Calculated properties

Within r²SCAN, In substituting for Mg in MgAuF5 [P-1] (1 in 4) is found to have a net spin moment of the cell of 1 μB and a largest spin moment on one atom of 0.588 μB. A P substitutional on S (site 1 of 5) in PtSn3S5Se3 [Pm] (1 of 10 replaced) was studied in rVV10 (remark: doubtful), where its net spin moment of the cell equals 0.251 μB and its largest spin moment on one atom equals 0.059 μB. Cu substituting for Cd (site 3 of 3) in MgCd5S6 [R3] (1 in 20) was studied in r2SCAN+D3(BJ), where its net spin moment of the cell equals 1 μB and its largest spin moment on one atom equals 0.450 μB. Within HSEsol, a Bi substitutional on Te in Ga3InTeSe3 [P3m1] (1 of 4 replaced) (remark: doubtful) is found to have a net spin moment of the cell of 0.000 μB and a largest spin moment on one atom of 0.000 μB.